Formula  System  Theory  Remark  Result
NaCl-type strontium telluride  -1.6% (001) biaxial strain  PBE  -  hole effective mass mh* harmonically averaged over directions 0.338 m_0; ΔE vs. the undeformed cell 6.176 meV/atom; average in-plane stress (tensile positive) -1.652 GPa
BiSbI6  sheet, +1% uniaxial strain along a shortest lattice vector  PBE  doubtful  hole effective mass mh* harmonically averaged over directions 2.824 m_0